At the HSE06 level, Zn7In5N8 (space group P3m1) shows a theoretical band-gap energy of 0.34 eV. At the HSE06 level, hexagonal Al2Cr3N6 (space group #182) shows a theoretical band-gap energy of 0.31 eV. At the GW (G₀W₀@r2SCAN) level, triclinic Na7Ga9S16 (space group #1) (start: r²SCAN) shows a theoretical band-gap energy of 3.74 eV. At the r2SCAN+U level, KAg23Ni7AuF48 (space group P-1) shows a theoretical band-gap energy of 0.13 eV.